First-principles data

Cu1 P15 [P1̄, triclinic], (1 1̄ 0) slab, top layer 2 P, then P, from the bulk band edges
functional: r²SCAN+rVV10
conduction band minimum below the vacuum level: 4.01 eV